Simulation summary

- Zr3NbCu2 (P4/mmm): r²SCAN+D3(BJ)-ATM average DOS within approximately ±0.2 eV of the Fermi level 1.170 states/eV per atom
- Zr3C2(11-20) (R-3m, no. 166), 9.9 Å thick layer: r²SCAN+SOC average DOS within approximately ±0.2 eV of the Fermi level 0.636 states/eV per atom
- LaZr2Ir2 (I4/mmm, no. 139): r²SCAN+SOC average DOS within approximately ±0.2 eV of the Fermi level 0.739 states/eV per atom
- ScZnIn2 (Cmcm, no. 63): r²SCAN average DOS within approximately ±0.2 eV of the Fermi level 0.332 states/eV per atom
- Mg2Sc6N(111) (Fm-3m, no. 225), 10.4 Å thick layer: GGA-PBEsol average DOS within approximately ±0.2 eV of the Fermi level 1.561 states/eV per atom
- Sr2MgZn (Fm-3m), (110) surface, 11.2 Å film: r²SCAN+D3(BJ)-ATM average DOS within approximately ±0.2 eV of the Fermi level 0.879 states/eV per atom
- MnNi2 (I41/amd), (001) surface, 21.5 Å film: LDA average DOS within approximately ±0.2 eV of the Fermi level 1.069 states/eV per atom, degree of spin polarisation around EF 37.56 %, maximum local spin moment 3.536 μB
- CrN (I4/m), (110) surface, 15.9 Å film: GGA-PBEsol average DOS within approximately ±0.2 eV of the Fermi level 0.894 states/eV per atom